Compound	Symmetry	Method	Remark	Electron effective mass m* [m_e]
Cu2SOH2	Pmn21, orthorhombic	DFT (PBEsol)	-	0.42
In2Ga2Se2STe	Cm, monoclinic	HSE06+D3(BJ)	-	0.16
NaLiLaYTe4	P2/m, monoclinic	DFT (PBEsol)	doubtful	0.42
CsRbCdZnF6	F-43m, cubic	AM05	-	0.42
Rb2K2SeS	Pmn21, orthorhombic	DFT (r2SCAN)	-	0.30
KInH2F4	I422, tetragonal	DFT (r2SCAN)	-	0.90
Cs3Li3Bi2	R-3m	WC	-	0.14
Ba2TiPtO6	Fm-3m, cubic	r2SCAN-L	doubtful	0.40
Ag2GeS2Te	Cmc21	DFT (r2SCAN)	-	0.13
Na2ZnSnSe2S2	C2	DFT (r2SCAN)	-	0.24
Au2Ga2SeTe3	C2, monoclinic	hybrid DFT (HSE06)	doubtful: the gap is so narrow that the bands may be inverted	0.03
Ga2STe2	Cc, monoclinic	r2SCAN+D4	-	0.34